Formula, System, Method, Remark, Vertical level above valence band of In0.5Ga0.5As (charge -2 to -3) [eV], Relaxation energy after the vertical transition (charge -2 to -3) [eV], Vertical level above valence band of In0.5Ga0.5As (charge -3 to -2) [eV], Relaxation energy after the vertical transition (charge -3 to -2) [eV], Mass-weighted displacement ΔQ between the charge states (-2/-3) [amu^½ Å]
a Ga vacancy near the interface of Al2O3 on In0.5Ga0.5As(110), "5.0 Å into the In0.5Ga0.5As from interface 1, the upper (110) face of In0.5Ga0.5As against Al2O3, at a site bonded to 4 As", HSE06 hybrid DFT, one site in one model; a metastable level; includes a wider rearrangement of the stack; not converged with the cell's size; this method missed its lab check, 0.77, 0.44, 0.19, 0.14, 8.1